DFT results

EAM (force field) predicts that Mg4Co (I4/m) has a K_0 of 49 GPa.
HSE06 gives In4P3As (R-3m) a lowest q = 0 optical phonon frequency ν_opt (minus sign if imaginary) of 49.54 cm⁻¹.
r2SCAN gives ordered Au2ZrSe1.5S1.5 (Cm, #8) an electron band mass of 0.71 m_0.
HSE06 predicts that Ni1 Ru5 (P-6m2, #187) has a density of states within about 0.2 eV of the Fermi energy of 0.675 states/eV per atom.
PBEsol predicts that Cs2CdS2 (Ibam) (+1.6% biaxial strain in the (010) plane) has a volume of 34.4 Å^3/atom.
N12 predicts that Na4OCl2 (I4/mmm) has an elastic stiffness c33 of 61.78 GPa, an elastic stiffness c44 of 15.81 GPa, a Poisson's ratio (Hill) of 0.249, an aggregate compressional wave velocity V_P of 5.030 km/s, a shear sound speed (polycrystalline) of 2.908 km/s and a Debye characteristic temperature from elastic data of 355.8 K.
r2SCAN predicts that Cr1 Mo2 W1 (P4/mmm, #123) has an a of 3.092 Å, a c-axis length of 6.173 Å, a density ρ of 12.03 g/cm³ and an average nearest-neighbor distance of 2.659 Å.
BEEF-vdW predicts that Hf1 Pt1 S6 Zr1 (P3m1, #156) has a volume of 23.4 Å^3/atom.